[r2SCAN on HSE06 geometries] zinc-blende GaAs in F-43m, Se on As's site next to a vacancy of Ga, charge 0, spin 1, about Cs symmetry, nucleus: As with 3 Ga at 2.44 to 2.47 Å, 3.63 Å from the atom with the most spin (remark: the ground state is unsure): quadrupole coupling eQVzz/h of ⁷⁵As = 33.3 MHz, net spin on the atom (in its Voronoi cell) = 0.211 electrons